Relaxed structures from a DFT study of these cases:
- an N dangling bond (backed by two Si and one Ga) with added F near the interface of Si3N4 on the polar faces of Al0.25Ga0.75N
- an N dangling bond (backed by two Si and one Ga) near the interface of Si3N4 on the polar faces of Al0.25Ga0.75N

They can include metastable forms and reference structures, such as a clean host or a free molecule. Learned potentials proposed many of the starting structures, and made any amorphous part.

A periodic cell (Al20FGa55H21N146Si50, net moment 1 μB), relaxed in r2SCAN:
293
Lattice="11.4786 0 0 -0.4415 11.4701 0 -0.3003 -0.2072 23.7841" pbc="T T T"
H 7.266 10.329 0.018
N 10.192 1.213 0.478
N 0.037 6.651 0.54
N 9.173 4.419 0.688
N 6.986 1.991 0.782
N 3.828 2.725 0.844
N 0.744 3.539 0.844
N 6.086 5.038 0.778
N 2.121 8.91 0.834
N 10.556 9.693 0.815
N 4.298 11.09 0.779
N 1.63 0.428 0.943
N 3.097 5.816 0.945
N 8.298 7.38 0.919
N 5.238 8.051 0.907
N 7.462 10.432 1.003
Ga 8.735 2.51 1.246
Ga 10.134 7.87 1.328
Al 9.243 10.978 1.309
Ga 6.53 0.288 1.421
Ga 3.354 0.903 1.437
Al 0.401 1.692 1.353
Ga 5.684 3.198 1.4
Ga 10.948 4.89 1.402
Ga 7.831 5.582 1.449
Ga 1.788 7.061 1.371
Al 0.834 10.198 1.406
Ga 2.575 4.109 1.458
Al 4.758 6.279 1.451
Ga 6.98 8.642 1.538
Ga 3.897 9.34 1.491
N 9.222 10.944 3.226
N 0.353 1.763 3.268
N 8.785 2.522 3.252
N 10.96 4.854 3.312
N 10.097 7.849 3.287
N 0.856 10.081 3.317
N 6.523 0.213 3.367
N 3.486 0.96 3.382
N 5.658 3.326 3.357
N 2.572 4.063 3.404
N 7.82 5.553 3.37
N 4.82 6.334 3.372
N 1.731 7.118 3.368
N 6.942 8.619 3.446
N 3.892 9.325 3.416
Ga 1.679 0.451 3.913
Ga 10.092 1.247 3.936
Ga 6.992 2.018 3.93
Al 3.037 5.834 3.922
Ga 10.541 9.655 3.922
Ga 3.898 2.76 3.985
Ga 0.8 3.526 3.962
Ga 9.198 4.293 3.951
Al 6.082 5.061 3.973
Ga -0.037 6.617 3.988
Ga 8.327 7.349 3.973
Al 5.211 8.083 4.011
Al 2.132 8.861 3.99
Ga 7.45 10.44 3.964
Ga 4.34 11.149 4.029
N 2.994 5.844 5.847
N 1.689 0.462 5.885
N 10.092 1.228 5.887
N 6.983 1.959 5.9
N 3.891 2.753 5.927
N 0.772 3.548 5.916
N 9.249 4.301 5.9
N 6.101 5.043 5.858
N -0.035 6.559 5.937
N 8.33 7.36 5.909
N 5.187 8.129 5.89
N 2.161 8.852 5.891
N 10.529 9.651 5.873
N 7.416 10.456 5.915
N 4.366 11.13 5.979
Al 6.543 0.214 6.528
Ga 0.38 1.741 6.546
Ga 8.757 2.5 6.508
Ga 5.665 3.259 6.533
Ga 2.566 4.052 6.523
Al 10.98 4.803 6.519
Ga 7.868 5.557 6.495
Ga 4.768 6.319 6.516
Al 1.717 7.094 6.486
Ga 10.108 7.872 6.524
Ga 6.972 8.644 6.5
Al 3.89 9.367 6.518
Ga 0.826 10.145 6.535
Ga 9.205 10.916 6.534
Ga 3.451 0.965 6.555
N 6.534 0.214 8.431
N 8.756 2.498 8.45
N 10.991 4.788 8.415
N 7.821 5.547 8.431
N 1.722 7.087 8.374
N 6.94 8.621 8.444
N 3.921 9.328 8.406
N 3.422 0.998 8.516
N 0.413 1.701 8.513
N 5.628 3.278 8.491
N 2.609 4.001 8.485
N 4.82 6.309 8.475
N 10.1 7.902 8.465
N 0.84 10.184 8.504
N 9.205 10.91 8.484
Ga 9.199 4.308 9.022
Al 6.1 5.027 9.049
Ga -0.043 6.6 9.025
Ga 8.309 7.354 9.01
Al 5.216 8.085 9.023
Al 1.713 0.45 9.14
Ga 10.088 1.23 9.095
Ga 6.98 1.995 9.091
Al 3.897 2.75 9.105
Ga 0.84 3.512 9.13
Ga 3.014 5.808 9.096
Ga 2.15 8.85 9.091
Ga 7.421 10.404 9.08
Ga 4.308 11.133 9.065
Ga 10.552 9.683 9.169
N 9.198 4.305 10.944
N 6.119 4.992 10.943
N -0.024 6.639 10.949
N 8.333 7.368 10.919
N 5.201 8.076 10.907
N 1.676 0.445 11.046
N 10.076 1.282 11.04
N 3.904 2.752 11.006
N 2.952 5.832 11.048
N 2.175 8.796 11.05
N 7.423 10.403 11.044
N 4.267 11.047 11.007
N 7.048 1.979 11.064
N 0.817 3.485 11.136
N 10.546 9.736 11.181
Ga 10.969 4.862 11.525
Ga 6.464 0.168 11.601
Al 0.359 1.69 11.631
Al 8.802 2.568 11.568
Ga 5.67 3.217 11.632
Ga 7.856 5.601 11.569
Ga 4.775 6.263 11.557
Ga 10.083 7.891 11.602
Ga 6.971 8.585 11.555
Al 3.918 9.265 11.583
Ga 3.455 0.952 11.712
Al 1.66 7.074 11.676
Ga 9.133 11.01 11.728
Ga 2.606 4.042 11.795
Ga 0.927 10.113 11.8
H 0.287 1.446 13.222
H 3.568 1.065 13.278
N 6.141 0.058 13.443
N 9.033 2.922 13.37
N 6.953 8.254 13.438
N 10.804 5.218 13.453
N 8.068 5.723 13.484
N 4.984 6.105 13.458
N 9.95 7.815 13.499
N 4.044 8.716 13.53
N 1.37 7.207 13.555
N 5.614 3.147 13.745
N 2.962 4.237 13.673
N 1.56 9.899 13.7
N 9.082 -0.023 13.784
H 6.579 3.447 13.932
Si 9.174 4.548 13.926
H 0.006 4.565 13.881
H 4.271 9.647 13.921
Si 8.354 7.372 13.993
Si 5.454 7.62 14.038
Si -0.237 6.862 14.123
Si 4.557 4.643 14.22
H 0.435 2.681 14.272
Si 2.363 8.421 14.283
H 9.373 10.92 14.292
Si 5.734 1.394 14.516
Si 7.014 11.185 14.484
Si 8.925 1.708 14.556
N 0.55 3.416 14.979
Si 1.025 10.783 14.982
Si 2.198 3.849 15.146
N 7.375 1.391 15.159
N 1.429 1 15.351
N 10.831 10.594 15.517
N 9.214 4.279 15.592
N 3.369 2.659 15.745
N 5.623 7.683 15.746
N 8.384 7.753 15.706
N 4.834 0.575 15.816
N 10.128 1.805 15.808
N 6.675 10.18 15.797
N 4.697 4.806 15.947
N -0.432 6.779 15.875
Si 10.639 3.444 16.037
N 2.763 8.208 15.995
Si -0.091 0.771 16.189
Si 3.062 1.039 16.227
H 9.007 5.045 16.218
N 1.954 5.267 16.238
Si 7 8.563 16.3
N 2.142 10.775 16.334
Si 9.702 7.495 16.75
Si 4.324 7.988 16.763
Si 5.356 10.899 16.775
Si 4.518 3.315 16.855
H 6.449 2.124 16.991
Si 3.451 5.4 17.048
Si 0.497 5.767 17
Si 10.867 10.083 17.114
F 0.721 9.089 17.152
Si 2.544 9.432 17.345
N 4.329 9.618 17.405
N -0.386 4.205 17.474
N 5.719 2.416 17.644
H 6.792 5.994 17.717
N 2.52 1.435 17.825
N 9.92 8.919 17.766
N -0.14 0.175 17.863
N 4.034 6.725 17.933
N 9.374 6.357 17.964
N 7.038 8.755 18.016
N 6.893 0.146 18.056
N 3.489 4.031 18.066
H 2.06 0.682 18.311
H 8.85 2.09 18.381
N 0.565 6.788 18.438
Si 7.901 5.942 18.683
Si 2.648 2.791 18.825
Si 7.355 10.347 18.751
N 9.702 2.175 18.935
Si 10.078 3.876 18.917
Si 5.933 1.284 19.034
N 2.159 8.951 19.148
N 8.355 4.383 19.234
Si 10.55 6.503 19.236
Si 10.369 0.65 19.317
N 8.944 10.68 19.417
Si 10.031 9.282 19.506
Si 6.475 8.114 19.577
Si 4.253 6.289 19.663
Si 1.608 7.342 19.739
N 4.967 -0.041 19.812
N 1.277 3.066 19.857
N 10.924 4.982 19.942
N 3.777 2.334 20.013
N 5.411 4.909 20.027
N 2.537 5.905 20.105
N 7.478 6.851 20.113
N 4.871 7.919 20.138
N 9.879 7.757 20.181
N 6.616 9.745 20.182
N 6.38 2.467 20.283
Si 7.106 4.021 20.327
N 2.123 0.34 20.384
N -0.052 9.89 20.39
Si 1.707 10.086 20.418
Si 1.118 4.698 20.484
Si 4.879 3.385 20.632
Si 3.763 0.764 20.66
Si 4.757 9.74 20.658
Si 1.121 1.624 20.93
H -0.414 10.687 20.93
N 10.984 0.941 21.015
Si 8.673 7.367 21.333
N 0.699 7.405 21.4
H 0.14 8.256 21.36
N 3.121 9.897 21.535
Si 7.243 10.098 21.776
N 8.356 0.288 22.029
N 7.343 4.328 22.056
N 0.773 4.86 22.197
N 9.541 6.039 22.225
N 8.194 8.751 22.177
N 4.063 0.957 22.34
N 4.498 3.669 22.288
N 5.515 10.156 22.264
H 7.555 0.83 22.377
Si 9.796 1.266 22.388
N 1.66 2.317 22.415
N 10.105 3.049 22.381
H 5.476 6.158 22.404
Si -0.163 6.274 22.5
Si 8.955 4.416 22.699
Si 5.759 4.767 22.809
Si 4.036 10.84 22.813
Si 3.417 2.429 22.908
Si 0.366 3.376 22.905
H 1.897 8.681 23.596
H 10.202 9.46 23.574
H 7.939 7.33 23.692
H 4.966 7.901 23.67

A periodic cell (Al20FGa55H21N146Si50, charge +1), relaxed in r2SCAN:
293
Lattice="11.4786 0 0 -0.4415 11.4701 0 -0.3003 -0.2072 23.7841" pbc="T T T"
N 10.242 1.227 0.525
N 9.165 4.36 0.711
N 7.003 1.981 0.803
N 3.858 2.759 0.844
N 6.114 5.041 0.758
N -0.016 6.461 0.847
N 0.786 3.514 0.861
N 8.329 7.36 0.911
N 5.246 8.067 0.907
N 2.164 8.899 0.946
N 10.584 9.658 0.928
N 7.527 10.417 0.913
N 4.289 11.125 0.859
N 1.653 0.43 0.98
N 3.107 5.817 0.951
Ga 8.741 2.476 1.281
Al 9.265 10.97 1.341
Ga 6.584 0.257 1.405
Al 0.434 1.687 1.399
Ga 5.711 3.194 1.413
Ga 3.364 0.936 1.472
Ga 2.596 4.112 1.495
Ga 10.927 4.745 1.538
Ga 7.849 5.559 1.477
Al 4.774 6.285 1.45
Ga 1.805 7.022 1.488
Ga 10.145 7.831 1.453
Ga 7.009 8.663 1.489
Al 0.863 10.211 1.473
Ga 3.94 9.364 1.566
N 0.362 1.753 3.305
N 8.787 2.505 3.279
N 9.226 10.938 3.253
N 6.536 0.196 3.363
N 3.49 0.97 3.412
N 5.664 3.322 3.365
N 2.574 4.062 3.433
N 10.95 4.794 3.42
N 7.826 5.54 3.388
N 4.824 6.33 3.374
N 1.736 7.106 3.441
N 10.092 7.835 3.373
N 6.953 8.611 3.412
N 0.864 10.078 3.367
N 3.905 9.326 3.47
Ga 1.688 0.448 3.95
Ga 6.992 1.999 3.933
Ga 10.097 1.237 3.964
Ga 3.906 2.762 4.007
Ga 0.814 3.497 4.024
Ga 9.178 4.263 4.006
Al 6.082 5.054 3.981
Al 3.049 5.826 3.966
Ga -0.043 6.583 4.035
Ga 8.311 7.342 4
Al 5.228 8.079 4.016
Al 2.139 8.86 4.033
Ga 10.544 9.655 3.962
Ga 7.454 10.427 3.968
Ga 4.353 11.157 4.044
N 1.681 0.455 5.911
N 10.085 1.22 5.909
N 6.971 1.947 5.901
N 3.884 2.748 5.942
N 9.227 4.288 5.938
N 6.09 5.036 5.861
N 2.988 5.838 5.875
N 8.312 7.354 5.927
N 5.183 8.124 5.892
N 2.149 8.849 5.921
N 10.523 9.649 5.903
N 7.407 10.447 5.919
N 0.768 3.531 5.961
N -0.047 6.548 5.973
N 4.357 11.129 5.991
Al 6.533 0.205 6.529
Ga 8.74 2.481 6.52
Ga 5.659 3.25 6.531
Ga 2.561 4.044 6.539
Al 10.964 4.789 6.537
Ga 7.849 5.551 6.506
Ga 4.765 6.317 6.518
Al 1.705 7.093 6.504
Ga 10.093 7.869 6.536
Ga 6.959 8.642 6.508
Al 3.881 9.362 6.519
Ga 9.192 10.909 6.546
Ga 3.44 0.96 6.565
Ga 0.37 1.723 6.577
Ga 0.817 10.142 6.563
N 6.51 0.206 8.43
N 10.963 4.779 8.426
N 7.793 5.543 8.433
N 1.696 7.097 8.387
N 6.91 8.62 8.443
N 3.891 9.324 8.405
N 3.393 0.993 8.523
N 0.391 1.684 8.539
N 8.728 2.482 8.454
N 5.607 3.273 8.483
N 2.587 3.997 8.49
N 4.8 6.31 8.468
N 10.072 7.906 8.474
N 0.817 10.189 8.53
N 9.182 10.904 8.492
Ga 9.165 4.293 9.007
Al 6.071 5.023 9.033
Ga -0.072 6.598 9.011
Ga 8.277 7.352 8.994
Al 5.186 8.085 9.013
Ga 4.28 11.127 9.042
Ga 10.059 1.221 9.104
Ga 6.951 1.986 9.082
Al 3.876 2.745 9.085
Ga 0.813 3.502 9.119
Ga 2.993 5.811 9.068
Ga 2.123 8.86 9.108
Ga 7.399 10.397 9.071
Al 1.693 0.445 9.172
Ga 10.529 9.687 9.18
N 9.147 4.284 10.924
N 6.072 4.991 10.919
N -0.068 6.638 10.931
N 8.283 7.367 10.898
N 5.152 8.083 10.894
N 10.033 1.276 11.042
N 3.872 2.749 10.98
N 2.921 5.837 11.005
N 7.391 10.393 11.027
N 4.218 11.043 10.981
N 1.662 0.448 11.108
N 6.998 1.964 11.052
N 0.776 3.476 11.11
N 2.129 8.818 11.079
N 10.514 9.75 11.198
Ga 10.92 4.847 11.466
Ga 7.811 5.593 11.521
Ga 4.734 6.27 11.522
Ga 6.921 8.583 11.53
Ga 6.426 0.148 11.551
Al 0.31 1.694 11.643
Al 8.747 2.552 11.553
Ga 5.636 3.224 11.607
Al 1.63 7.069 11.627
Ga 10.031 7.899 11.554
Al 3.881 9.268 11.585
Ga 3.457 0.966 11.669
Ga 2.56 4.046 11.713
Ga 9.085 11.012 11.736
Ga 0.881 10.117 11.87
H 0.183 1.456 13.214
H 3.824 1.162 13.286
N 6.013 -0.065 13.368
N 8.905 2.901 13.361
N 10.725 5.175 13.377
N 7.986 5.707 13.429
N 4.917 6.113 13.424
N 9.88 7.794 13.445
N 6.879 8.247 13.409
N 1.339 7.159 13.483
N 3.971 8.703 13.537
N 2.907 4.226 13.573
N 5.517 3.141 13.688
N 8.953 -0.026 13.77
H -0.088 4.508 13.804
H 6.484 3.371 13.938
Si 9.083 4.53 13.87
Si 8.273 7.343 13.931
H 4.19 9.636 13.926
N 1.441 9.834 13.87
Si -0.284 6.821 13.973
Si 5.393 7.614 14.019
Si 4.493 4.641 14.143
H 0.353 2.568 14.237
Si 5.46 1.294 14.339
Si 2.291 8.367 14.275
H 9.23 10.926 14.322
Si 6.879 11.156 14.424
Si 8.746 1.689 14.542
N 0.466 3.338 14.915
Si 2.093 3.844 14.999
N 7.148 1.351 15.067
Si 0.747 10.518 15.21
N 1.31 0.738 15.431
N 9.133 4.295 15.544
N 8.295 7.683 15.642
N 10.486 10.485 15.604
N 4.554 0.453 15.716
N 3.261 2.709 15.655
N -0.443 6.774 15.692
N 6.535 10.144 15.729
N 9.988 1.79 15.782
N 5.583 7.638 15.758
N 4.648 4.831 15.884
Si 10.546 3.42 15.958
N 2.71 8.189 15.977
Si 2.882 1.157 16.118
H 8.982 5.115 16.111
N 1.919 5.242 16.052
Si 11.198 0.71 16.236
Si 6.968 8.561 16.274
Si 9.801 7.74 16.435
Si 4.257 8.008 16.679
N 10.093 9.461 16.671
Si 5.244 10.91 16.693
H 6.395 2.119 16.792
Si 4.472 3.33 16.756
Si 0.472 5.755 16.763
Si 3.359 5.372 16.931
N 1.196 10.112 16.876
N 11.052 4.276 17.337
N 4.245 9.639 17.349
Si 2.533 9.365 17.437
N 5.689 2.415 17.477
H 7.026 6.245 17.723
Si -0.289 10.21 17.714
N 2.581 1.396 17.784
N 6.816 0.153 17.923
N -0.212 0.396 17.947
N 3.737 6.765 17.928
N 9.631 6.874 17.942
N 3.465 4.044 17.987
N 7.076 8.821 17.996
N 0.842 6.819 18.096
H 2.185 0.636 18.314
Si 8.199 6.226 18.612
Si 7.338 10.43 18.652
Si 2.715 2.778 18.793
Si 10.19 3.998 18.846
Si 6.003 1.392 18.909
Si 2.259 7.193 18.965
H 8.72 2.346 19.081
N 9.733 2.364 19.052
N 8.522 4.632 19.147
Si 10.934 6.647 19.07
F -0.314 9.559 19.123
N 2.253 8.919 19.161
Si 10.344 0.804 19.361
N 8.766 10.978 19.474
Si 6.571 8.148 19.595
Si 4.44 6.175 19.739
N -0.331 5.084 19.766
N 5.197 0.115 19.869
N 3.95 2.352 19.9
N 1.403 3.088 19.878
N 5.557 4.867 19.949
N 5.067 7.68 20.049
N 6.602 2.546 20.107
N 2.615 5.933 20.112
N 7.808 7.058 20.097
Si 7.241 4.156 20.21
N 2.283 0.328 20.286
N 6.799 9.759 20.277
N 10.582 7.568 20.375
Si 1.209 4.765 20.507
Si 3.881 0.818 20.646
Si 5.063 3.343 20.596
Si 2.04 10.046 20.592
Si 1.243 1.618 20.901
Si 5.197 10.245 20.928
N 11.111 0.934 21.015
Si 8.31 10.345 21.061
Si 9.087 7.27 21.189
H 0.089 10.874 21.327
Si -0.506 8.738 21.506
N 0.572 9.985 21.485
N 3.488 9.952 21.524
N 9.191 9.003 21.778
N 8.66 0.315 21.997
N 7.4 4.336 21.989
N 4.597 3.662 22.227
N 0.779 4.934 22.226
N 4.047 1.011 22.342
N 9.552 5.969 22.319
N 1.721 2.36 22.399
N 10.194 3.072 22.401
H 5.546 6.151 22.365
H 7.767 0.378 22.499
Si 9.962 1.32 22.456
N 5.712 10.559 22.492
N 0.282 7.728 22.584
Si 8.965 4.35 22.731
Si 5.831 4.764 22.794
Si 3.457 2.481 22.91
Si 0.435 3.408 22.918
Si -0.258 6.175 22.871
Si 4.146 10.96 22.917
H 0.629 8.181 23.406
H 8.043 7.138 23.679
H 4.923 7.932 23.671
H 2.074 8.724 23.73
H 10.207 9.432 23.694
H 6.943 10.219 23.687

A periodic cell (Al20FGa55H21N146Si50, charge -1), relaxed in r2SCAN:
293
Lattice="11.4786 0 0 -0.4415 11.4701 0 -0.3003 -0.2072 23.7841" pbc="T T T"
H 7.239 10.355 0.025
N 10.2 1.192 0.517
N 9.152 4.396 0.682
N 0.008 6.588 0.688
N 6.991 1.986 0.797
N 3.831 2.736 0.841
N 6.095 5.042 0.75
N 10.557 9.67 0.835
N 4.323 11.101 0.8
N 0.743 3.53 0.876
N 8.294 7.38 0.937
N 5.229 8.051 0.897
N 2.116 8.896 0.872
N 1.638 0.416 0.963
N 3.081 5.81 0.979
N 7.464 10.428 1.009
Ga 8.743 2.501 1.239
Al 9.246 10.967 1.317
Ga 6.541 0.29 1.439
Ga 3.365 0.912 1.423
Al 0.405 1.68 1.364
Ga 5.689 3.208 1.375
Ga 10.914 4.845 1.443
Ga 7.831 5.573 1.438
Al 4.758 6.272 1.427
Ga 1.779 7.054 1.414
Ga 10.122 7.855 1.373
Al 0.836 10.186 1.417
Ga 2.569 4.099 1.468
Ga 6.972 8.639 1.526
Ga 3.892 9.342 1.479
N 9.223 10.939 3.237
N 0.355 1.757 3.28
N 8.786 2.518 3.259
N 5.66 3.329 3.347
N 10.092 7.849 3.324
N 0.854 10.08 3.332
N 6.527 0.214 3.383
N 3.49 0.962 3.379
N 2.571 4.057 3.418
N 10.951 4.836 3.351
N 7.821 5.55 3.368
N 4.823 6.335 3.362
N 1.73 7.115 3.406
N 6.939 8.619 3.442
N 3.892 9.328 3.414
Ga 1.684 0.452 3.906
Ga 10.091 1.246 3.937
Ga 6.994 2.025 3.923
Al 3.042 5.831 3.915
Ga 10.541 9.657 3.932
Ga 3.905 2.76 3.978
Ga 0.801 3.517 3.971
Ga 9.187 4.285 3.96
Al 6.083 5.062 3.96
Ga -0.042 6.607 3.998
Ga 8.316 7.346 3.971
Al 5.209 8.084 3.998
Al 2.135 8.863 3.993
Ga 7.452 10.437 3.96
Ga 4.34 11.149 4.021
N 6.103 5.046 5.847
N 3 5.846 5.845
N 1.692 0.471 5.883
N 10.093 1.235 5.892
N 6.985 1.967 5.898
N 3.898 2.757 5.923
N 0.774 3.547 5.924
N 9.244 4.303 5.907
N -0.036 6.562 5.95
N 8.325 7.363 5.908
N 5.187 8.134 5.88
N 2.164 8.862 5.895
N 10.531 9.662 5.881
N 7.42 10.463 5.912
N 4.368 11.137 5.977
Al 6.546 0.223 6.516
Ga 3.452 0.973 6.547
Ga 8.757 2.503 6.511
Ga 5.669 3.266 6.528
Ga 2.57 4.053 6.511
Al 10.978 4.801 6.512
Ga 7.866 5.559 6.488
Ga 4.775 6.322 6.5
Al 1.722 7.1 6.474
Ga 10.104 7.882 6.514
Ga 6.971 8.653 6.484
Al 3.894 9.374 6.507
Ga 0.83 10.157 6.528
Ga 9.205 10.927 6.533
Ga 0.382 1.743 6.551
N 6.54 0.229 8.42
N 10.99 4.788 8.404
N 7.822 5.554 8.421
N 1.729 7.102 8.366
N 6.942 8.639 8.424
N 3.929 9.34 8.398
N 3.422 1.013 8.509
N 0.414 1.71 8.52
N 8.756 2.509 8.453
N 5.633 3.291 8.488
N 2.613 4.009 8.472
N 4.834 6.317 8.457
N 10.095 7.923 8.454
N 0.845 10.207 8.496
N 9.205 10.93 8.483
Ga 9.198 4.319 9.021
Ga -0.05 6.604 8.977
Ga 8.298 7.363 8.983
Al 5.228 8.09 9
Ga 4.315 11.154 9.039
Al 1.718 0.467 9.148
Ga 10.088 1.247 9.109
Ga 6.982 2.007 9.09
Al 3.901 2.764 9.096
Ga 0.846 3.524 9.125
Al 6.108 5.037 9.051
Ga 3.032 5.814 9.063
Ga 2.152 8.876 9.068
Ga 7.423 10.417 9.071
Ga 10.558 9.711 9.154
N 9.199 4.326 10.941
N 6.13 5.007 10.948
N -0.04 6.649 10.89
N 8.313 7.38 10.885
N 5.222 8.082 10.879
N 3.909 2.772 10.993
N 2.976 5.844 11.006
N 2.182 8.836 11.034
N 7.424 10.418 11.032
N 4.274 11.075 10.975
N 1.687 0.471 11.062
N 10.071 1.309 11.054
N 7.045 1.992 11.062
N 0.829 3.507 11.125
N 10.558 9.775 11.161
Ga 10.975 4.873 11.514
Al 1.663 7.081 11.547
Ga 10.064 7.922 11.501
Al 3.949 9.29 11.513
Ga 6.466 0.183 11.589
Al 8.79 2.599 11.58
Ga 5.67 3.235 11.639
Ga 7.866 5.624 11.591
Ga 4.786 6.279 11.56
Ga 6.98 8.602 11.553
Ga 3.471 0.979 11.701
Al 0.36 1.719 11.654
Ga 9.127 11.031 11.74
Ga 2.619 4.067 11.79
Ga 0.933 10.152 11.832
H 0.281 1.502 13.228
H 3.666 1.113 13.272
N 6.085 0.027 13.422
N 8.947 2.974 13.381
N 10.816 5.254 13.428
N 1.375 7.215 13.38
N 9.93 7.883 13.38
N 6.979 8.297 13.448
N 4.103 8.771 13.43
N 8.09 5.779 13.505
N 5.002 6.135 13.468
N 5.596 3.151 13.732
N 2.989 4.275 13.656
N 9.022 -0.032 13.766
H 4.31 9.714 13.807
N 1.582 9.894 13.789
H 6.573 3.393 13.938
H 0.004 4.62 13.92
Si -0.247 6.954 13.932
Si 9.19 4.591 13.954
Si 8.393 7.431 14.003
Si 5.48 7.656 14.033
Si 2.431 8.41 14.059
Si 4.586 4.668 14.249
H 9.316 10.948 14.314
H 0.46 2.672 14.353
Si 5.631 1.364 14.472
Si 8.873 1.717 14.532
Si 6.96 11.185 14.475
N 0.568 3.431 15.034
N 7.291 1.387 15.131
Si 2.188 3.914 15.119
Si 0.971 10.575 15.188
N 1.539 0.778 15.453
N 9.337 4.376 15.603
N 2.783 7.84 15.643
N 10.754 10.564 15.625
N 10.138 1.776 15.662
N 3.373 2.753 15.728
N -0.192 7.133 15.662
N 5.628 7.744 15.747
N 8.52 7.842 15.73
N 4.665 0.479 15.785
N 6.591 10.184 15.783
N 4.797 4.809 15.994
Si 10.649 3.405 16.129
Si -0.111 0.768 16.19
Si 3.018 1.205 16.204
N 2.077 5.304 16.175
Si 1.428 6.844 16.158
H 9.138 5.105 16.273
Si 7.058 8.588 16.299
Si 4.233 7.951 16.684
Si 9.941 7.576 16.759
Si 5.283 10.881 16.78
Si 4.532 3.333 16.879
N 1.413 9.977 16.881
H 6.41 2.072 16.957
Si 3.521 5.386 17.111
Si -0.286 10.169 17.254
N 4.164 9.573 17.358
H 6.924 6.274 17.54
N 5.661 2.328 17.604
N 10.869 3.606 17.705
F 1.337 7.353 17.658
N -0.152 0.294 17.922
N 2.566 1.398 17.851
N 9.559 6.353 17.898
N 4.02 6.774 17.939
N 10.474 8.821 17.889
N 6.858 0.118 18.044
N 7.16 8.829 17.99
Si 2.548 9.441 17.981
N 3.465 4.012 18.086
H 1.89 0.721 18.182
H 8.559 1.696 18.412
Si 7.978 5.984 18.522
Si 7.45 10.39 18.739
Si 2.555 2.803 18.853
Si 9.673 3.569 18.85
N 8.041 4.316 18.88
Si 5.922 1.286 19.036
N 9.223 1.9 19.16
Si 10.538 6.221 19.348
Si 10.309 0.608 19.363
N 9.064 10.537 19.4
Si 6.639 8.205 19.549
N 2.062 8.889 19.492
N 0.741 6.056 19.588
Si 10.215 9.172 19.602
N 4.935 -0.028 19.807
Si 4.392 6.481 19.78
N 1.15 3.019 19.859
N 5.438 4.971 20.008
N 7.587 6.869 20.014
N 5.039 8.09 20.046
N 3.656 2.389 20.085
N 10.272 4.636 20.056
N 6.269 2.507 20.243
Si 7.003 4.074 20.198
N 10.02 7.626 20.233
N 6.707 9.85 20.178
Si 0.487 4.537 20.388
N 2.116 0.329 20.459
Si 1.753 7.129 20.487
Si 4.794 3.471 20.608
Si 3.748 0.803 20.682
Si 4.847 9.792 20.682
N -0.059 9.858 20.686
Si 1.687 10.097 20.676
N 3.106 6.268 20.756
N 10.964 0.938 21.046
Si 1.094 1.62 20.956
H -0.47 10.692 21.116
Si 8.736 7.346 21.332
N 3.184 9.916 21.649
H 0.247 8.365 21.826
Si 7.317 10.117 21.778
N 7.363 4.33 21.964
N 0.785 7.509 21.974
N 8.391 0.286 22.065
N 0.583 4.835 22.143
N 8.232 8.74 22.149
N 4.503 3.71 22.29
N 5.589 10.209 22.279
H 7.569 0.828 22.355
N 4.096 0.99 22.356
Si 9.807 1.259 22.411
N 1.649 2.328 22.441
N 9.51 6.072 22.351
H 5.552 6.194 22.401
N 10.094 3.006 22.452
Si 8.95 4.4 22.662
Si -0.213 6.271 22.68
Si 5.792 4.784 22.762
Si 4.096 10.878 22.837
Si 3.42 2.466 22.893
Si 0.342 3.364 22.935
H 1.846 8.597 23.633
H 10.199 9.426 23.594
H 7.972 7.31 23.706
H 4.947 7.893 23.659
